Calculated properties

Calculations on an N atom (in a molecule with no bond to the surface; bonded to N and C; accepting an H bond from O) of intact adsorbed benzotriazole on amorphous SiO<sub>2</sub> with a surface OH density of 4.1 nm⁻² (coverage 0.69 per nm²) with HSE06 ΔSCF on r²SCAN+rVV10 geometries (remark: not checked against measurements; one small patch, and a learned potential made the glass; the surface is metastable, as it has a lower form) yield a core-level N 1s binding-energy shift (relative to N bonded to N and C in gaseous benzotriazole) of 0.28 eV.